Crystal	Case	Functional	Remark	Result
gaseous RuH2⁺	quartet, rearranged, cation of: ruthenium dihydride	B2GP-PLYP-D3(BJ)//ωB97X-D3(BJ)	the doublet is spin-contaminated, so the true gap may differ much	electronic energy of the doublet relative to the quartet 0.64 eV
gaseous FeCpCl(CO)⁺	quartet, cation of: carbonylchloro(cyclopentadienyl)iron	r2SCAN-D4//ωB97X-D3(BJ)	-	electronic energy of the doublet relative to the quartet 0.18 eV; electronic energy of the sextet relative to the quartet 0.83 eV
gaseous MoO(NH2)	name: amidooxomolybdenum	PBE0-D3(BJ)//ωB97X-D3(BJ)	the doublet is spin-contaminated, so the true gap may differ much	electronic energy of the doublet relative to the quartet 0.59 eV
gaseous W(O)H	name: hydridooxotungsten	PBE0-D3(BJ)//ωB97X-D3(BJ)	the doublet is spin-contaminated, so the true gap may differ much	electronic energy of the doublet relative to the quartet 0.39 eV
gaseous RuH2Cl2⁺	quartet, rearranged, cation of: dichlorodihydridoruthenium	PBE0-D3(BJ)//ωB97X-D3(BJ)	-	electronic energy of the doublet relative to the quartet 0.62 eV
gaseous Co(acac)2	name: bis(acetylacetonato)cobalt	PBE0-D3(BJ)//ωB97X-D3(BJ)	-	electronic energy of the doublet relative to the quartet 0.55 eV
gaseous MoCpF2	name: (cyclopentadienyl)difluoromolybdenum	PBE0-D3(BJ)//ωB97X-D3(BJ)	a ground state's spin is unsure	electronic energy of the doublet relative to the quartet 0.13 eV
gaseous MoH2Cl2⁻	quartet, anion of: dichlorodihydridomolybdenum	B2GP-PLYP-D3(BJ)//ωB97X-D3(BJ)	the doublet is spin-contaminated, so the true gap may differ much	electronic energy of the doublet relative to the quartet 0.58 eV
gaseous ReCl4	name: rhenium tetrachloride	r2SCAN-D4//ωB97X-D3(BJ)	-	electronic energy of the doublet relative to the quartet 0.22 eV
gaseous ZrCpF⁻	quartet, anion of: (cyclopentadienyl)fluorozirconium	PBE0-D3(BJ)//ωB97X-D3(BJ)	a ground state's spin is unsure	electronic energy of the doublet relative to the quartet 0.16 eV
gaseous Re(O)Me⁺	quartet, cation of: methyloxorhenium	PBE0-D3(BJ)//ωB97X-D3(BJ)	the doublet is spin-contaminated, so the true gap may differ much; a ground state's spin is unsure	electronic energy of the doublet relative to the quartet 0.27 eV
gaseous MoCpMe2	name: (cyclopentadienyl)dimethylmolybdenum	ωB97M-V//ωB97X-D3(BJ)	a ground state's spin is unsure	electronic energy of the doublet relative to the quartet 0.04 eV
gaseous ReO(NH2)⁺	quartet, cation of: amidooxorhenium	r2SCAN-D4//ωB97X-D3(BJ)	-	electronic energy of the doublet relative to the quartet 0.58 eV
gaseous WClBr2	name: dibromochlorotungsten	B2GP-PLYP-D3(BJ)//ωB97X-D3(BJ)	the doublet is spin-contaminated, so the true gap may differ much	electronic energy of the doublet relative to the quartet 0.53 eV
gaseous IrI3⁺	quartet, cation of: iridium triiodide	ωB97M-V//ωB97X-D3(BJ)	a ground state's spin is unsure	electronic energy of the doublet relative to the quartet 0.12 eV
gaseous TaMe⁻	quartet, anion of: methyltantalum	r2SCAN-D4//ωB97X-D3(BJ)	the doublet is spin-contaminated, so the true gap may differ much	electronic energy of the doublet relative to the quartet 0.31 eV
gaseous WCl3Br⁻	quartet, anion of: bromotrichlorotungsten	ωB97M-V//ωB97X-D3(BJ)	the doublet is spin-contaminated, so the true gap may differ much	electronic energy of the doublet relative to the quartet 0.29 eV
gaseous Co(OAc)2	name: bis(acetato)cobalt	ωB97M-V//ωB97X-D3(BJ)	-	electronic energy of the doublet relative to the quartet 0.47 eV
gaseous MoCl4⁻	quartet, anion of: molybdenum tetrachloride	r2SCAN-D4//ωB97X-D3(BJ)	the doublet is spin-contaminated, so the true gap may differ much	electronic energy of the doublet relative to the quartet 0.48 eV
gaseous Rh(MeCp)⁻	quartet, anion of: (methylcyclopentadienyl)rhodium	ωB97M-V//ωB97X-D3(BJ)	the doublet is spin-contaminated, so the true gap may differ much	electronic energy of the doublet relative to the quartet 0.25 eV
gaseous OsCl3	name: osmium trichloride	r2SCAN-D4//ωB97X-D3(BJ)	-	electronic energy of the doublet relative to the quartet 0.46 eV
gaseous Rh(O2CH)⁻	quartet, anion of: (formato)rhodium	ωB97M-V//ωB97X-D3(BJ)	the doublet is spin-contaminated, so the true gap may differ much; a ground state's spin is unsure	electronic energy of the doublet relative to the quartet -0.01 eV
gaseous RhFCl2⁻	quartet, anion of: dichlorofluororhodium	B2GP-PLYP-D3(BJ)//ωB97X-D3(BJ)	a ground state's spin is unsure; an electronic state is unsure	electronic energy of the doublet relative to the quartet 0.01 eV
gaseous Ru(C6H6)⁻	quartet, anion of: (benzene)ruthenium	r2SCAN-D4//ωB97X-D3(BJ)	the doublet is spin-contaminated, so the true gap may differ much	electronic energy of the doublet relative to the quartet 0.46 eV
gaseous NiOF	name: fluorooxonickel	ωB97M-V//ωB97X-D3(BJ)	the doublet is spin-contaminated, so the true gap may differ much	electronic energy of the doublet relative to the quartet 0.28 eV
gaseous RuI(CO)	name: carbonyliodoruthenium	PBE0-D3(BJ)//ωB97X-D3(BJ)	a ground state's spin is unsure	electronic energy of the doublet relative to the quartet 0.08 eV
gaseous RuOCl	name: chlorooxoruthenium	r2SCAN-D4//ωB97X-D3(BJ)	a ground state's spin is unsure	electronic energy of the doublet relative to the quartet 0.21 eV
gaseous IrF⁻	quartet, anion of: iridium monofluoride	r2SCAN-D4//ωB97X-D3(BJ)	-	electronic energy of the doublet relative to the quartet 0.37 eV
gaseous WO⁻	quartet, anion of: tungsten monoxide	ωB97M-V//ωB97X-D3(BJ)	the doublet is spin-contaminated, so the true gap may differ much	electronic energy of the doublet relative to the quartet 0.40 eV
gaseous RuCl2(OH)	name: dichloro(hydroxo)ruthenium	r2SCAN-D4//ωB97X-D3(BJ)	a ground state's spin is unsure	electronic energy of the doublet relative to the quartet 0.26 eV
gaseous Ru(NH2)2⁻	quartet, anion of: diamidoruthenium	r2SCAN-D4//ωB97X-D3(BJ)	a structure keeps a stray imaginary mode	electronic energy of the doublet relative to the quartet 0.24 eV
gaseous MoCpH2	name: (cyclopentadienyl)dihydridomolybdenum	r2SCAN-D4//ωB97X-D3(BJ)	-	electronic energy of the doublet relative to the quartet 0.21 eV